Calculated properties

1. initially clean Cu(111) surface with O at a coverage of 9.1 × 10¹⁴ cm⁻², recoil ejection of CuO from the surface, CuO with its shared ligands kicked outward normal to the surface, its Cu bonded to 6 surface Cu and 1 surface O atoms, its O atoms making 2 bonds to surface Cu, Cu 0.75 Å under the uppermost atom, 0.66 nm², 0 K: r²SCAN molecular dynamics (remark: not checked against measurements; may be off, as the trajectory didn't conserve energy well) estimated outward kinetic energy Ek retained by CuO after ejection by a recoil of 11.09 eV 1.08 eV